Simulation summary

When Cs2PbCd2Se4 (No. 12) is calculated with r²SCAN+rVV10 shifted to the HSE06 gap, the calculated absorption onset relative to the band gap is 0.50 eV, the threshold energy for direct absorption of 10 per micrometer is 3.26 eV, the α at 589 nm (direct transitions only) is 0.00 per μm and the η_max of an ideal 0.5 μm thick solar cell (direct transitions only) is 6.2 %.

When PtP2S6 (No. 5) is calculated with r²SCAN+rVV10 shifted to the HSE06 gap, the calculated absorption onset relative to the band gap is 0.25 eV, the threshold energy for direct absorption of 10 per micrometer is 2.30 eV, the α at 589 nm (direct transitions only) is 0.00 per μm and the η_max of an ideal 0.5 μm thick solar cell (direct transitions only) is 16.8 %.

When LaIn2AlSe6 (No. 15) is calculated with r²SCAN+rVV10 shifted to the HSE06 gap, the calculated absorption onset relative to the band gap is 0.10 eV, the threshold energy for direct absorption of 10 per micrometer is 2.64 eV, the α at 589 nm (direct transitions only) is 0.00 per μm and the η_max of an ideal 0.5 μm thick solar cell (direct transitions only) is 16.8 %.

We ran r²SCAN+rVV10 shifted to the HSE06 gap on CsSrPSe4 (No. 11) and found that its calculated absorption onset relative to the band gap is 0.45 eV, its threshold energy for direct absorption of 10 per micrometer is 3.53 eV, its α at 589 nm (direct transitions only) is 0.00 per μm and its η_max of an ideal 0.5 μm thick solar cell (direct transitions only) is 5.2 %.

When TaNbRh2Sn2 (Pm) is calculated with r²SCAN shifted to the HSE06 gap, the calculated absorption onset relative to the band gap is 0.34 eV, the threshold energy for direct absorption of 10 per micrometer is 2.12 eV, the α at 589 nm (direct transitions only) is 9.4 per μm and the η_max of an ideal 0.5 μm thick solar cell (direct transitions only) is 21.5 %.

We ran r²SCAN shifted to the HSE06 gap on AgInO(SeO4) (No. 15) and found that its calculated absorption onset relative to the band gap is 0.61 eV, its threshold energy for direct absorption of 10 per micrometer is 4.72 eV, its α at 589 nm (direct transitions only) is 0.00 per μm and its η_max of an ideal 0.5 μm thick solar cell (direct transitions only) is 6.4 %.

When CaY2S4 (Pnma) is calculated with r²SCAN shifted to the HSE06 gap, the calculated absorption onset relative to the band gap is 0.66 eV, the threshold energy for direct absorption of 10 per micrometer is 3.96 eV, the α at 589 nm (direct transitions only) is 0.00 per μm and the η_max of an ideal 0.5 μm thick solar cell (direct transitions only) is 2.4 %.

When rhombohedral chromium(III) sulfide is calculated with r²SCAN shifted to the HSE06 gap, the calculated absorption onset relative to the band gap is 0.07 eV, the threshold energy for direct absorption of 10 per micrometer is 1.96 eV, the α at 589 nm (direct transitions only) is 16 per μm and the η_max of an ideal 0.5 μm thick solar cell (direct transitions only) is 31.1 %.